La$_{3}$Te$_{2}$S (space group P$\bar{3}$m1, no. 164) by DFT (LDA) → D(E) averaged from about 0.4 eV below to about 0.4 eV above E$_{F}$ 0.699 states/eV per atom
BaPdGeSi2 (space group I4mm) by DFT-PBEsol → D(E) averaged from about 0.4 eV below to about 0.4 eV above E$_{F}$ 0.340 states/eV per atom
SrPd$_{2}$Sb (space group Pnma, no. 62) by HISS+SOC → D(E) averaged from about 0.4 eV below to about 0.4 eV above E$_{F}$ 0.217 states/eV per atom
Sc$_{4}$B$_{7}$C (space group Cmmm, no. 65), closely spaced dopants by HISS → D(E) averaged from about 0.4 eV below to about 0.4 eV above E$_{F}$ 0.196 states/eV per atom